Computed values

DFT (r2SCAN) gives the (211) surface of orthorhombic TaVW (Imma) a WF of 4.20 eV. GW (G₀W₀@r2SCAN) gives monoclinic Cs3BP2 (C2/c) (start: r²SCAN) a theoretical energy band gap of 3.03 eV.